Ba2SnBiO6 (Fm-3m, no. 225), Pb atom occupying a Bi lattice site, sublattice concentration 1/4
functional: GGA-PBEsol
D(E) averaged from about 0.4 eV below to about 0.4 eV above EF: 0.088 states/eV per atom

Ag3Zn2Al6 (R-3m, no. 166)
functional: r²SCAN
D(E) averaged from about 0.4 eV below to about 0.4 eV above EF: 0.313 states/eV per atom

WV3SeTe7 (R3m, no. 160)
functional: SOGGA
D(E) averaged from about 0.4 eV below to about 0.4 eV above EF: 0.490 states/eV per atom
spin polarisation of the electronic states near the Fermi level: -15.07 %
maximum local spin moment: 0.900 μ_B

Mo2CrIr5 (Amm2), neutral C interstitial, 32-atom cell
functional: MS0
D(E) averaged from about 0.4 eV below to about 0.4 eV above EF: 0.620 states/eV per atom

Mg8LaAg4 (I4/mmm), neutral Mg vacancy (14-fold site), 52-atom cell
functional: HSE
D(E) averaged from about 0.4 eV below to about 0.4 eV above EF: 0.434 states/eV per atom

YPtPdIn (P6_3mc, no. 186), neutral interstitial Pd, cell size N_atoms = 32
functional: r2SCAN+SOC
D(E) averaged from about 0.4 eV below to about 0.4 eV above EF: 0.479 states/eV per atom

Ti3VTe6 (R-3, no. 148)
functional: r²SCAN
D(E) averaged from about 0.4 eV below to about 0.4 eV above EF: 0.592 states/eV per atom
spin polarisation of the electronic states near the Fermi level: 60.86 %
maximum local spin moment: 2.503 μ_B

Au4GeSb3 (Pm-3m, no. 221), neutral Ge on the Au site (next to 6 Sb), cell size N_atoms = 32
functional: LDA (VWN)
remark: doubtful
D(E) averaged from about 0.4 eV below to about 0.4 eV above EF: 0.477 states/eV per atom

Sr3Si5 (P31m, no. 157), neutral vacancy on the Si sublattice (8-fold site), cell size N_atoms = 48
functional: HSE03
D(E) averaged from about 0.4 eV below to about 0.4 eV above EF: 0.265 states/eV per atom

Ca2YPt9 (C2/m), Sc substituting for Ca, 1 in 6
functional: HSEsol
D(E) averaged from about 0.4 eV below to about 0.4 eV above EF: 0.514 states/eV per atom

W2Mo3AlN6 (P3m1, no. 156), neutral vacancy on the W sublattice (site 1 of 2), cell size N_atoms = 48
functional: r²SCAN
D(E) averaged from about 0.4 eV below to about 0.4 eV above EF: 0.457 states/eV per atom

B1 ZrN, Li atom occupying a Zr lattice site, dopant: Li, 12.5%
functional: AM05
D(E) averaged from about 0.4 eV below to about 0.4 eV above EF: 0.263 states/eV per atom

CaCu2P2 (I4/mmm, no. 139)
functional: BEEF-vdW
D(E) averaged from about 0.4 eV below to about 0.4 eV above EF: 0.285 states/eV per atom

Mo2Sb3 (C2/m, no. 12)
functional: r²SCAN
remark: doubtful: the average over energy may be far from the value at the Fermi level itself, and can even change the other way
D(E) averaged from about 0.4 eV below to about 0.4 eV above EF: 0.452 states/eV per atom

MnRuNiAl (F-43m, no. 216), Fe atom occupying a Ru lattice site, sublattice concentration 1/8
functional: rVV10
D(E) averaged from about 0.4 eV below to about 0.4 eV above EF: 0.702 states/eV per atom
spin polarisation of the electronic states near the Fermi level: 58.61 %
total spin magnetic moment of the cell: 31.89 μ_B
maximum local spin moment: 3.072 μ_B

Mo3Al2C (P4132)
functional: r2SCAN+SOC
D(E) averaged from about 0.4 eV below to about 0.4 eV above EF: 0.627 states/eV per atom